Calculated properties

Q: What does HSE06+D3 give for HfSnS4 [P3m1] (+4.5% uniaxial strain along [1-100]) (remark: without LO-TO splitting)?
A: The highest-frequency Γ mode without LO–TO splitting is 357 cm⁻¹.

Task: estimate the BEEF-vdW result for B11 TiAg [P4/nmm] (+1.6% uniaxial strain along [110]).
Answer: average DOS within approximately ±0.2 eV of the Fermi level 0.537 states/eV per atom, ⟨vF⟩ 3.513 10⁵ m/s, strain energy 0.519 meV atom⁻¹ and σ_uniaxial (tensile > 0) 0.868 GPa

Task: estimate the PET-OMat-S+D3(BJ) (machine-learned potential) result for cubic NaCaBi [F-43m, #216].
Answer: formation energy per atom -0.63 eV atom⁻¹

Q: What does vdW-DF3-opt1 give for MgY2Ag [P4/mmm]?
A: The lowest optical-branch frequency at the BZ center (negative for an imaginary mode) is 87.85 cm⁻¹.